| Crystal | Symmetry | System | Method | Surface energy γ [J/m²] |
|---|---|---|---|---|
| AgAu | P-6m2, #187 | (11-20) facet, d_slab = 7.2 Å | EAM (force field) | 1.13 |
| MoN | P63/mmc | (10-10) surface, 7.4 Å film | r2SCAN+D3(BJ)-ATM | 2.56 |